C$_2$H$_6$N$_4$S$_2$ [P2$_1$/c] by RS-DDH -> calculated VBM–CBM gap 3.68 eV